DFT results

Crystal, Space group, Case, Method, WF [eV], measured
Ba3Cu4As4(80-1) slab, C2/m, -, DFT (r2SCAN), 3.3, -
Co3Pd8, C2/m, (112) surface, DFT (r2SCAN), 4.8, -
ZrTiC(101) slab, Imma, -, DFT (r2SCAN), 4.5, -
HoFe2B2(001) slab, I4/mmm, -, DFT (r2SCAN), 2.4, -
Sc3ZrO(111) slab, P4/mmm, -, r2SCAN+rVV10, 3.9, -
SrPd6Sn4(11-20) slab, P-6m2, -, r2SCAN+rVV10, 4.1, -
MgSn(111) slab, P4/mmm, -, DFT (r2SCAN), 3.7, -
PrRe4Si2(010) slab, Cmmm, -, DFT (r2SCAN), 2.1, -
α-Ti(10-12) slab, -, -, DFT (r2SCAN), 3.5, Ti (P63/mmc): work function 4.2 eV (photoelectric emission)
SrPd4As2(010) slab, Cmmm, -, DFT (r2SCAN), 2.1, -
sudburyite (PdSb), P63/mmc, (11-20) surface, DFT (r2SCAN), 4.8, -
BaCuSn2(110) slab, Cmcm, -, DFT (LDA), 3.0, -
Ba3In(001) slab, Pnma, -, DFT (r2SCAN), 2.1, -
Y5InSe4(310) slab, I4/m, -, r2SCAN+rVV10, 3.1, -
BaGaGe(10-14) slab, P6_3/mmc, -, r2SCAN+rVV10, 3.2, -
BaAg2Zn3(311) slab, Cmcm, -, DFT (r2SCAN), 3.4, -
BiCu3Mg2O6(11-20) slab, R-3c, -, DFT (r2SCAN), 5.5, -
L10 NiZn(201) slab, -, no spin, DFT (r2SCAN), 4.4, -
Zr4Al5, I4/mmm, (101) surface, DFT (r2SCAN), 3.9, -
Hf2Te(0001) slab, P6_3/mmc, -, r2SCAN+rVV10, 4.9, -
Ti4MoTe4, I4/m, (130) surface, r2SCAN+rVV10, 3.8, -
Ti3V2Ge3(10-11) slab, P6_3/mcm, -, DFT (r2SCAN), 3.8, -
Ta3Te2(10-10) slab, R32, -, DFT (r2SCAN), 3.8, -
SrGa2Al2(112) slab, I4/mmm, -, DFT (r2SCAN), 3.8, -
Ta3Ni7(01-1) slab, P-1, no spin, r2SCAN+rVV10, 4.7, -
Cu2ZrTe3(100) slab, C2/m, -, DFT (PBEsol), 4.5, -
Li2In5(31-1) slab, C2/m, -, DFT (r2SCAN), 3.9, -
NaEr4Ge4(120) slab, Pnma, -, DFT (r2SCAN), 3.3, -
Ca3PtZn2, Pnma, (001) surface, DFT (r2SCAN), 3.0, -
Sc3AsTe2, C2/m, (10-1) surface, DFT (PBEsol), 3.6, -
Ca5Cu2(100) slab, C2/c, -, DFT (r2SCAN), 2.7, -
AgO, P21/c, (111) surface, DFT (r2SCAN), 5.9, -